Calculated properties

Compound, Space group, System, Theory, Remark, Result
gas-phase reaction BHI2 → BHI + I, -, -, a collision-limit estimate on ωB97M(2)//PBE0-D3(BJ), not checked against measurements, log10 of an upper bound on the high-pressure rate constant in s⁻¹ (200 °C) -21.6; log10 of an upper bound on the high-pressure rate constant in s⁻¹ (300 °C) -14.9; log10 of an upper bound on the high-pressure rate constant in s⁻¹ (400 °C) -10.2
diffusion of the Si self-interstitial in bulk C11b WSi2, -, -, PBEsol, not checked against measurements, migration barrier 0.43 eV
zinc-blende BP, No. 216, "interstitial Si, defect charge of +2", PBEsol, "from a small supercell, whose images affect the defect strongly", distance from Si to B (the 4 nearest B) 2.01 Å; distance from Si to P (the 6 nearest P) 2.40 Å
gas-phase reaction [Ge(NEtMe)2]2 → 2 Ge(NEtMe)2, -, -, r2SCAN-D4//PBE0-D3(BJ), not checked against measurements, dissociation enthalpy at 298 K 67.1 kJ/mol
O_i in a-In-Ga-Zn-O (In:Ga:Zn = 2:3:1), -, "charge -2, as an oxide ion, with O bonded to Ga at 1.92 Å, Zn at 1.93 Å, In at 2.14 Å", r2SCAN, a learned potential made the glass, "highest harmonic wavenumber of the defect's atoms, with the host held 592 cm-1; Bader charge of that O -1.30 e"
"AlN(0001), with OH on three in four of the top Al atoms and H2O on the rest", -, "band of the O-H stretch of hydrogen-bonded OH2 bonded to Al (the 6th highest in wavenumber of 6 such; one mode per cell), 1.0 nm² cell", rev-vdW-DF2, the slab has an unscreened polarization field, mean length of the stretching bonds 1.044 Å
Si(100)-(2×1) with H-Si-Si-H surface dimers, -, "reaction Si-H* + AlEt3 → Si-AlEt2* + C2H6 (ligand exchange on a hydrogen-ended surface), lateral cell area of 1.18 nm²", transition-state theory on ωB97M-V//r2SCAN+rVV10 with a CCSD(T) cluster correction, not checked against measurements, "log10 of the rate constant of crossing the barrier in s⁻¹ (from the adsorbed state, 100 °C) -2.0; log10 of the rate constant of crossing the barrier in s⁻¹ (from the adsorbed state, 200 °C) 1.1; log10 of the rate constant of crossing the barrier in s⁻¹ (from the adsorbed state, 300 °C) 3.1; log10 of the rate constant of crossing the barrier in s⁻¹ (from the adsorbed state, 400 °C) 4.5"
SiF3N(CH3)2* decomposition to N(CH3)2* + SiF3* on an Si-terminated PtSi(011) slab with axes labelled so that b < a < c, -, -, optB88-vdW//rev-vdW-DF2, not checked against measurements, reaction energy (each species adsorbed separately) -0.80 eV
H2S(ads) on clean Cu(110), -, "molecular adsorption, coverage 0.93 nm⁻²", vdW-DF2, the same calculation in r2SCAN+rVV10 missed its lab check, adsorption energy (negative if bound) -0.41 eV
"TiO2:Be (anatase, 1 Be_Ti and 1 Be_int in 16 formula units)", -, "lowest-energy configuration found, zero stress, space group P1, axes of the ideal anatase cell with a ≤ b", LDA, not checked against measurements, lattice constant a 3.741 Å; lattice constant b 3.746 Å; lattice constant c 9.446 Å; volume per formula unit 33.09 Å³; largest deviation of a cell angle from 90° 0.1 degrees
gas-phase ion-pair formation e⁻ + Htriaz → (CH3)2CHNNNH⁻ + iPr⁺ + e⁻, -, "parent molecule: 1,3-diisopropyltriazene", r2SCAN-D4//ωB97X-D3(BJ), not checked against measurements, thermochemical threshold energy at 0 K 8.53 eV
the gas-phase dissociative electron attachment e⁻ + AlF → Al + F⁻, -, -, r2SCAN-D4//ωB97X-D3(BJ), not checked against measurements, thermochemical threshold energy at 0 K 3.54 eV
reactant complex of the gas-phase reaction HfCp2Cl2 + SiH3OSiOSiH3 → Hf(SiCl(OSiH3)2)Cp2Cl, -, "singlet; second reactant: a molecular model of a twofold Si, which is a silylene; surface modeled: silica", ωB97M-V//ωB97X-D3(BJ), not checked against measurements, enthalpy at 298 K relative to the separated reactants -30.8 kJ/mol
α-cristobalite SiO2(101) with a surface Cl concentration of 4.9 × 10¹⁴ atoms/cm², -, "etch step (*O)3SiCl + HF(g) + HF(g) → (*O)3SiF + HCl(g) + HF(g) (HF replacing Cl, with a second HF as the proton's relay), 1.63 nm² slab model", HSE06-D3(BJ)//r2SCAN+rVV10, r2SCAN+rVV10 missed its lab check on barriers, activation barrier (from the adsorbed state) 1.20 eV; transition-state energy (relative to the separated reactants) 0.70 eV; reverse barrier (from the adsorbed products) 1.59 eV
fluorinated m-HfO2(-111) (18.3 F/nm²) with adsorbed PH3, -, "molecular adsorption, coverage 0.76 nm⁻²", rev-vdW-DF2//r2SCAN+rVV10, "not checked against measurements; the surface is metastable, as it has a lower form; a bond of the surface opens", adsorption energy (negative if bound) -0.54 eV
the gas-phase dissociative ionization e⁻ + TiEtCl → TiCl + C2H5⁺ + 2 e⁻, -, -, r2SCAN-D4//ωB97X-D3(BJ), not checked against measurements, thermochemical threshold energy at 0 K 10.71 eV
a-InGaZnO (In:Ga:Zn = 5:1:6), -, "Zn atom (bonded to 4 O at 1.93 to 2.04 Å), defect-free, melt-quenched sample 4", HSE06 on r2SCAN geometries, such values missed their lab check; a learned potential made the glass, quadrupole coupling C_Q of ⁶⁷Zn -20.9 MHz
P21/c ZrO2 with 6.25% of the cations replaced by Ce, -, "Zr30Ce2O64 SQS supercell, one configuration, matched to the polar phase's (111) plane at +2% biaxial strain, own lowest-energy orientation", LDA, not checked against measurements, shortest edge of the pseudocubic cell 4.953 Å; middle edge of the pseudocubic cell 5.090 Å; longest edge of the pseudocubic cell 5.320 Å
gas-phase reaction CH3NCH2 → CH2NCH2 + H, -, -, CCSD(T)//PBE0-D3(BJ), not checked against measurements, reaction enthalpy at 298 K 369.6 kJ/mol
rock-salt SnP, Fm-3m, "(111) top surface, current along [10-1], single crystal with fully diffuse surfaces", r2SCAN + a Boltzmann size-effect model, not checked against measurements; its bulk resistivity comes from a calculation that missed its lab check, square-wire resistivity at 295 K (5 nm wide) 28.9 μΩ cm; square-wire resistivity at 295 K (10 nm wide) 18.8 μΩ cm; square-wire resistivity at 295 K (20 nm wide) 13.7 μΩ cm
gas-phase reaction LaCp3(C2H4) → LaCp3 + C2H4, -, -, ωB97M-V//PBE0-D3(BJ), not checked against measurements, bond dissociation enthalpy at 298 K 37.6 kJ/mol; Gibbs energy of reaction at 298 K and 1 bar -1 kJ/mol; Gibbs energy of reaction at 500 K and 1 bar -28 kJ/mol; Gibbs energy of reaction at 700 K and 1 bar -55 kJ/mol
the reaction Al(CH3)2Cl* → Al(CH3)Cl* + CH3* on Al/Co-terminated CoAl(110), -, -, r2SCAN+rVV10//rev-vdW-DF2, this method puts whole depositions too far uphill; the slab's lower magnetic state isn't used, reaction energy (each species adsorbed separately) -0.85 eV
gaseous SnH3(tBu), -, name: (tert-butyl)trihydridotin, CCSD(T)//ωB97X-D3(BJ), not checked against measurements; the ion is at best metastable, adiabatic electron affinity -0.42 eV; anion vertical detachment energy 0.83 eV
TiI4* + AlCl2* → AlCl2I* + TiI3* step on the (110) surface of Al3Ti with Al termination, -, -, optB88-vdW//rev-vdW-DF2, this method puts whole depositions too far uphill, reaction energy (each species adsorbed separately) -0.16 eV
reaction NHBr2(g) + e⁻ → NBr2⁺(g) + H(g) + 2e⁻, -, -, CCSD(T)//ωB97X-D3(BJ), not checked against measurements, thermochemical threshold energy at 0 K 13.02 eV
clean Si(001)-2×1 with a single Sb atom immediately beneath the site, -, "reaction AsH3(g) → AsH2* + H* (dissociative adsorption) at the two atoms of one dimer (bare Si and bare Si), lateral cell area of 2.36 nm²", transition-state theory on RPBE//r2SCAN+rVV10, r2SCAN+rVV10 missed its lab check on barriers; its electronic state is in doubt, "log10 of the rate of crossing the barrier in s⁻¹ (from the gas at 1 Torr, per free site, 400 °C) 0.3; log10 of the rate of crossing the barrier in s⁻¹ (from the gas at 1 Torr, per free site, 600 °C) 0.9; log10 of the rate of crossing the barrier in s⁻¹ (from the gas at 1 Torr, per free site, 800 °C) 1.2; log10 of the rate of crossing the barrier in s⁻¹ (from the gas at 1 Torr, per free site, 1000 °C) 1.5; log10 of the rate constant of crossing the barrier in s⁻¹ (from the adsorbed state, 400 °C) 8.6; log10 of the rate constant of crossing the barrier in s⁻¹ (from the adsorbed state, 600 °C) 9.6"
a-In2O3, -, "O atom (of a hydroxyl; neighbours In at 2.25 Å (which has 5 O), In at 2.30 Å (6 O), In at 2.35 Å (6 O); H at 0.996 Å; 1.0 Å from the defect) at interstitial H (charge +1; as a hydroxyl; nearest metals In at 2.6 Å, In at 2.6 Å, In at 2.9 Å, In at 3.0 Å and In at 3.2 Å)", HSE06 ΔSCF on r2SCAN geometries, "a learned potential made the glass; without the cell's charged background, about 0.2 eV higher per unit of positive charge", core-level O 1s binding-energy shift (relative to its element's mean in the defect-free film) 1.45 eV
hydroxylated α-Al2O3(0001) (15.3 bridging OH/nm²), -, "surface O atom (bonded to 2 Al, and to Al of the adsorbate; level with the adsorbate-free surface's top heavy atom) beside the adsorbed product of the step O-H* + AlMe2Cl → O-AlMeCl* + CH4, at a coverage of 0.73/nm²", HSE06 ΔSCF on r2SCAN+rVV10 geometries, "its lab check passed, but had no case like this; the product may have lower forms", "core-level O 1s binding energy (from the vacuum level of the adsorbate-free surface, calibrated to one measured line) 533.92 eV; core-level O 1s binding-energy shift (relative to the substrate's own line) -0.23 eV"
solution reaction H2O2 + Ta(O)(OH)2(OTa(O)(OH)2) → Ta(O)(OH)3 + Ta(O)(OH)2(OOH) (solvent: water), -, "pure water as a continuum only, non-dissociated solutes at 1 mol/L", r2SCAN-D4/SMD//B3LYP-D4, checked against only a few measurements, Gibbs energy of reaction at 25 °C 15.9 kJ/mol
Mo3Si, Pm-3n, Ge on Si's site, PBEsol + defect scattering theory, not checked against measurements, residual resistivity in the dilute limit 0.167 μΩ cm per at.%
wurtzite AlN with Y replacing Al at the 180° domain wall on (21-30), -, "IDB* wall with one kink per 2.5 unit cells, moving by kink propagation, q = 0, wall area per defect 123 Å²", HSE06 on r2SCAN+rVV10 geometries, not checked against measurements, binding energy to the wall (positive if they attract) 0.093 eV; size of its energy difference between the two domains 0.000 eV
β-N4Si3, -, "P at the Si position neighboring O at the N position, ground-state configuration in each charge state", HSE06, not checked against measurements, "change in formation energy at a hydrostatic volume change of -1.5% (charge -2, Fermi level at the valence band top) 116 meV; change in formation energy at a hydrostatic volume change of +1.5% (charge -2, Fermi level at the valence band top) -137 meV; change in formation energy at -2% biaxial strain in the (001) plane (charge -2, Fermi level at the valence band top) 83 meV; change in formation energy at +2% biaxial strain in the (001) plane (charge -2, Fermi level at the valence band top) -243 meV; change in formation energy at -1% strain under uniaxial stress along [100] in the most favourable orientation (charge -2, Fermi level at the valence band top) -7 meV; change in formation energy at +1% strain under uniaxial stress along [100] in the most favourable orientation (charge -2, Fermi level at the valence band top) -43 meV"